DFT results

1. Mg3La in Fm-3m, #225: vdW-DF-cx wavenumber of the lowest-lying optical phonon at the Brillouin zone centre (negative if imaginary) 177.0 1/cm